Calculations on an O atom (bonded to 1 In and 3 Zn; 3.66 Å from the defect) at an O vacancy holding two H (charge +2; as one H on metal and a hydroxyl; the missing O was bonded to 3 In and 1 Ga; nearest metals In at 2.1 Å, In at 2.2 Å, Ga at 2.3 Å, In at 2.4 Å and Ga at 3.4 Å) in glassy InGaZnO4 with r²SCAN (remark: such values missed their lab check; a learned potential made the glass) yield a C_Q(¹⁷O) of 3.25 MHz and an EFG asymmetry parameter η of 0.78.